The point defect V_C^{0} in CFeY (P4_2/mmc, tetragonal) (24-atom cell) was studied in r²SCAN (remark: doubtful), where its electronic density of states near the Fermi level (within about 0.4 eV) equals 0.559 states/eV per atom and its net μ_spin per cell equals 14.58 μ_B.
Substitutional vanadium on the Nb site (12-fold site) in As4Nb5 (I4/m, tetragonal) (1 in 15) was studied in GGA-PBEsol, where its electronic density of states near the Fermi level (within about 0.4 eV) equals 0.425 states/eV per atom.
Within HSE06, NTi2Zn (P6_3/mmc, hexagonal) is found to have an electronic density of states near the Fermi level (within about 0.4 eV) of 0.352 states/eV per atom.
Within r²SCAN, the point defect Al_i^{0} in AlPd2Sc4 (R-3m, rhombohedral) (28-atom cell) is found to have an electronic density of states near the Fermi level (within about 0.4 eV) of 0.684 states/eV per atom.
Within r²SCAN, the point defect N_C (next to 3 Si and 1 Ti) in C4NbSiTi2 (P3m1, trigonal) (1 in 16) is found to have an electronic density of states near the Fermi level (within about 0.4 eV) of 0.362 states/eV per atom.
Within r²SCAN, Fe3Te8 (R-3) is found to have an electronic density of states near the Fermi level (within about 0.4 eV) of 0.416 states/eV per atom, a spin polarization around the Fermi energy of -1.32 % and a maximum site-projected spin moment of 1.812 μ_B.
C6HfTa5 (P4/mmm, tetragonal) was studied in BEEF-vdW, where its electronic density of states near the Fermi level (within about 0.4 eV) equals 0.299 states/eV per atom.
Within HSE06, Pt substituting for Ir in La2Ir3Ga (R-3m) (1 in 12) is found to have an electronic density of states near the Fermi level (within about 0.4 eV) of 0.392 states/eV per atom.
Within GGA-PBEsol, the point defect Ga_Zn in CFeLa2Zn (P4/mmm, tetragonal) (25% Ga) (remark: doubtful) is found to have an electronic density of states near the Fermi level (within about 0.4 eV) of 0.701 states/eV per atom, a net μ_spin per cell of 0.084 μ_B and a maximum site-projected spin moment of 1.158 μ_B.
Ba2MgZn3Ga4 (P-4m2) was studied in GGA-PBEsol, where its electronic density of states near the Fermi level (within about 0.4 eV) equals 0.528 states/eV per atom.
The point defect Si_As in As3Y5 (P-31m, trigonal) (1 in 18) was studied in GGA-PBEsol, where its electronic density of states near the Fermi level (within about 0.4 eV) equals 0.721 states/eV per atom.
The point defect Sb_Te (next to 3 Ti) in PtTe4Ti (P-3m1, trigonal) (1 in 16) was studied in rVV10 (remark: doubtful), where its electronic density of states near the Fermi level (within about 0.4 eV) equals 0.466 states/eV per atom.
Within GGA-PBEsol, the point defect N_O (next to 2 Ir and 1 Ru) in IrO4Ru (Cmmm, orthorhombic) (1 in 16) is found to have an electronic density of states near the Fermi level (within about 0.4 eV) of 0.489 states/eV per atom.
Within HISS, the point defect Ti_Nb (site 1 of 4) in CN3Nb2W2 (P3m1, trigonal) (25% Ti) is found to have an electronic density of states near the Fermi level (within about 0.4 eV) of 0.146 states/eV per atom.
FeGa (R-3m, rhombohedral) was studied in r²SCAN, where its electronic density of states near the Fermi level (within about 0.4 eV) equals 0.468 states/eV per atom, its spin polarization around the Fermi energy equals -54.06 % and its maximum site-projected spin moment equals 2.596 μ_B.
Within r2SCAN+SOC, a neutral Bi-on-Sc antisite (next to 1 As, 2 Bi and 3 Sb) in Sc4AsSb2Bi (P2/m) (32-atom cell) is found to have an electronic density of states near the Fermi level (within about 0.4 eV) of 0.190 states/eV per atom.
Within r²SCAN, Sb substituting for Se (site 4 of 6) in a sheet of PdZrWSe6 (1 in 18) is found to have an electronic density of states near the Fermi level (within about 0.4 eV) of 0.262 states/eV per atom.
Au substituting for Mg in MgLaCuGa2 (I-4m2) (1 in 5) was studied in HSE12s, where its electronic density of states near the Fermi level (within about 0.4 eV) equals 0.398 states/eV per atom.
Rh4Fe (I4/mmm) was studied in GGA-PBEsol, where its electronic density of states near the Fermi level (within about 0.4 eV) equals 1.325 states/eV per atom, its spin polarization around the Fermi energy equals 3.07 % and its maximum site-projected spin moment equals 2.454 μ_B.
The point defect Ta_Sc in Au2ScZn (Fm-3m, cubic) (1 in 8) was studied in HSE06, where its electronic density of states near the Fermi level (within about 0.4 eV) equals 0.380 states/eV per atom.
Hf substituting for Al in Pt3Al (P4/mbm) (1 in 8) was studied in rev-vdW-DF2, where its electronic density of states near the Fermi level (within about 0.4 eV) equals 0.547 states/eV per atom.
The point defect V_Zn^{0} (site 2 of 3) in MgPd6Zn5 (Cmmm, orthorhombic) (36-atom cell) was studied in r²SCAN, where its electronic density of states near the Fermi level (within about 0.4 eV) equals 0.226 states/eV per atom.
Within N12, Zr substituting for Ti in TiCo2Al (P4/mmm) (1 in 8) is found to have an electronic density of states near the Fermi level (within about 0.4 eV) of 0.717 states/eV per atom, a spin polarization around the Fermi energy of 11.55 %, a net μ_spin per cell of 5.014 μ_B and a maximum site-projected spin moment of 0.370 μ_B.
A neutral Ge-on-Si antisite (site 5 of 5) in SnSi5CGe5 (Cm) (36-atom cell) was studied in r²SCAN, where its electronic density of states near the Fermi level (within about 0.4 eV) equals 0.077 states/eV per atom.